{"compound": "strontium bismuth arsenide (Sr3BiAs)", "space_group": "Pmmn", "system": "valence-band holes", "method": "r²SCAN + spin-orbit coupling", "remark": "The undoped crystal's own electrons and holes change the coefficient by 10 μV/K or more up to 10¹⁹ per cm³ at 900 K, and the second set's often at heavier doping and lower temperature too. Those values hang on the gap, and on giving electrons and holes the same relaxation time. r2SCAN usually makes a gap too narrow. HSE06 gives these bands a gap of 0.89 eV", "Seebeck coefficient at 300 K (doping 1e+18 per cm³) [μV/K]": 471, "Seebeck coefficient at 300 K (doping 1e+19 per cm³) [μV/K]": 276, "Seebeck coefficient at 300 K (doping 1e+20 per cm³) [μV/K]": 103, "Seebeck coefficient at 300 K (doping 1e+21 per cm³) [μV/K]": 55}
{"compound": "CuZn2AlS4", "space_group": "I-42m", "method": "r2SCAN", "strongest Raman line [cm-1]": 299, "strongest Raman line percent of area": 44, "strongest Raman line efficiency [×10⁻⁹ per cm per sr]": 440, "total Raman efficiency [×10⁻⁹ per cm per sr]": 990, "mean electronic permittivity": 5.72}